Q: What does r2SCAN with spin–orbit coupling give for ThSe2Br2 (C2/m)?
A: The valence-band spin splitting is 0.00 meV, the coefficient α of the SOC-induced valence-band spin splitting is 0.00 eV Å, the energy separation of the spin-split conduction bands is 0.00 meV and the conduction-band spin-splitting coefficient α is 0.00 eV Å.